InTe2 (P-3m1) (+2% biaxial strain in the (001) plane) was studied in DFT (PBE), where its strain along the (001) plane normal equals -2.296 %.
Within DFT (PBE), Ta₅Nb₅Si₆ (I4̄, No. 82) (biaxially strained by +2.4% in the (001) plane) is found to have a strain along the (001) plane normal of -1.674 %.